Calculated properties

AlGa3S2Se4 (space group Cm)
functional: PET-MAD-S 1.6 (machine-learned potential)
volume: 27.5 Å³ per atom

NaLuS2 (space group R-3m, no. 166)
functional: r²SCAN
lattice constant a: 3.885 Å
lattice constant c: 19.82 Å
density: 5.038 g/cm³
mean distance to the nearest neighbour: 2.739 Å
mean distance from Na to its 6 nearest neighbours: 2.889 Å
experimental value: a = 3.885, c = 19.87 Å (α-NaFeO2 type, X-ray diffraction)

PdPt5Fe2 (space group I4/mmm, no. 139)
functional: HSEsol
remark: not the ground state
volume: 14.3 Å³ per atom

high-temperature Ru2Ge3, (001) in-plane biaxial strain of -1.5%
functional: r²SCAN
energy relative to the unstrained cell: 7.546 meV/atom
mean in-plane stress, positive in tension: -5.373 GPa

AuCuS (space group Cmcm, no. 63)
functional: r²SCAN
lowest optical phonon at the zone centre (negative if imaginary): 42.19 cm⁻¹

K2Li3I5 (space group C2/m)
functional: HSE06
energy of formation: -1.52 eV per atom

Nb4Rh (space group I4/m, no. 87)
functional: PBEsol
density of states within about 0.2 eV of the Fermi level: 0.720 states/eV per atom
shear modulus (Hill average): 71.12 GPa
Young's modulus (Hill average): 191.4 GPa
elastic constant C11: 310.1 GPa
elastic constant C12: 156.1 GPa
elastic constant C13: 155.3 GPa

CdBe5S5Se (space group P3m1, no. 156)
functional: optB86b-vdW
mean electron mass: 0.72 electron masses

NaLaTe2 (space group P-3m1, no. 164)
functional: PET-OMat-S (machine-learned potential)
volume: 35.9 Å³ per atom

InTeS (space group Cmcm), at 3 GPa
functional: PBEsol+D3(BJ)+SOC
remark: doubtful: the result may owe much to the strain of another method's geometry
density of states within about 0.2 eV of the Fermi level: 0.228 states/eV per atom

K3TaSeTe3 (space group R3m, no. 160), +0.8% strain applied along the [1-100] axis
functional: PBEsol
volume: 36.2 Å³ per atom

SrCaAuAg (space group F-43m, no. 216)
functional: PET-OMat-S (machine-learned potential)
energy of formation: -0.52 eV per atom